Simulation summary

According to r2SCAN+rVV10, trigonal KLa2SbTe2 (space group P-3m1) has a shear modulus G of 21 GPa and an E-modulus of 53 GPa. At the hybrid DFT (HSE06) level, hexagonal KSnP (space group P63mc) shows a computed smallest direct gap of 1.43 eV and a computed band gap including spin-orbit coupling of 1.41 eV.